| Formula | System | Functional | Remark | Result |
|---|---|---|---|---|
| bare (111) face of copper | (cyclopentadienyl)trimethoxohafnium adsorbed on a full inhibitor layer of butanethiol (bound by BuSH → C4H9S* + ½ H2; 6.1 per nm²), in-plane cell area 1.48 nm², pressure of the gas 10 Pa | transition-state theory on rev-vdW-DF2//r2SCAN+rVV10 | not checked against measurements; with estimated vibrations | log10 θeq of the intact molecule at 250 °C, neglecting reactions -11.6 |
| amorphous SiO2 with 4.1 OH per nm² | Si(NCO)4 adsorbed on a full inhibitor layer of (dimethylamino)trimethylsilane (bound by SiMe3(NMe2) + H* → SiC3H9* + C2H7N; 2.8 per nm²), 1.45 nm² cell, gas at 10 Pa | transition-state theory on ωB97M-V//r2SCAN+rVV10 | not checked against measurements; one patch of a glass that a learned potential made; the slab has a lower form; with estimated vibrations | log10 θeq of the intact molecule at 250 °C, neglecting reactions -6.2 |
| bare W(110) | HfCl4 adsorbed on a full inhibitor layer of acetone (bound by acetone → C3H5O* + ½ H2; 4.7 per nm²), 1.48 nm² cell, gas at 10 Pa | transition-state theory on r2SCAN+rVV10 | not checked against measurements; the adsorbed precursor has a lower state, perhaps behind a barrier; with estimated vibrations | log10 θeq of the intact molecule at 250 °C, neglecting reactions -9.0 |
| amorphous HfO2 with 6.7 OH per nm² | tris(methylcyclopentadienyl)yttrium adsorbed on a full inhibitor layer of (dimethylamino)trimethylsilane (bound by SiMe3(NMe2) + H* → SiC3H9* + C2H7N; 2.5 per nm²), 1.19 nm² cell, gas at 10 Pa | transition-state theory on optB88-vdW//r2SCAN+rVV10 | not checked against measurements; one patch of a glass that a learned potential made; with estimated vibrations | log10 θeq of the intact molecule at 250 °C, neglecting reactions -3.5 |
| a-TiO₂:OH (4.1 per nm²) with O-Mo(CO)₃(cht·H)* from the O-H* + Mo(cht)(CO)₃ step | H2 adsorbed, in-plane cell area 1.46 nm², pressure of the gas 10 Pa | transition-state theory on rev-vdW-DF2//r2SCAN+rVV10 | not checked against measurements; one patch of a glass that a learned potential made | log10 θeq of the intact molecule at 250 °C, neglecting reactions -9.0 |
| β-Si3N4(0001) with 6.0 Cl and 6.0 NH per nm² | tricarbonyl(trimethylenemethane)ruthenium adsorbed, 1.50 nm² cell, gas at 10 Pa | transition-state theory on optB88-vdW//r2SCAN+rVV10 | not checked against measurements | log10 θeq of the intact molecule at 250 °C, neglecting reactions -9.1 |
| bare cubic TaN(100), distorted | MoCl5 adsorbed on a full inhibitor layer of bis(dimethylamino)dimethylsilane (bound by SiMe2(NMe2)2 → SiC4H12N* + C2H6N*; 1.3 per nm²), 1.54 nm² cell, gas at 10 Pa | transition-state theory on optB88-vdW//r2SCAN+rVV10 | not checked against measurements; its electronic state is in doubt; the ideal slab's distortion is peculiar to this cell; with estimated vibrations | log10 θeq of the intact molecule at 400 °C, neglecting reactions 0.0 |
| fluorine-functionalized amorphous Al₂O₃ at a coverage of 7.2 F/nm² | tetrakis(dimethylamido)hafnium adsorbed on a full inhibitor layer of aniline (bound by aniline → aniline*; 0.9 per nm²), in-plane cell area 1.11 nm², pressure of the gas 10 Pa | transition-state theory on ωB97M-V//r2SCAN+rVV10 | not checked against measurements; one patch of a glass that a learned potential made; the slab has a lower form; with estimated vibrations | log10 θeq of the intact molecule at 250 °C, neglecting reactions -0.7 |